Computed values

* MgB2C2 in #64: the study of doping limits (r2SCAN+rVV10, against HSE06's band edges) p-type doping limit relative to the valence band maximum 0.49 eV, CBM energy minus n-type Fermi-level pinning energy -0.38 eV
* InIrS3 in R3m: the study of doping limits (r2SCAN+rVV10, against HSE06's band edges) p-type doping limit relative to the valence band maximum -0.57 eV, CBM energy minus n-type Fermi-level pinning energy 0.52 eV
* SrCa3Se4 in R-3m: the study of doping limits (r2SCAN+rVV10, against HSE06's band edges) p-type doping limit relative to the valence band maximum -0.58 eV, CBM energy minus n-type Fermi-level pinning energy -1.21 eV, larger of the n-type and p-type doping limits -0.58 eV
* CsAgTe in #51: the study of doping limits (r2SCAN, against HSE06's band edges) p-type doping limit relative to the valence band maximum 0.25 eV, CBM energy minus n-type Fermi-level pinning energy 0.64 eV, lower of the two doping limits, each measured into the gap from its band edge 0.25 eV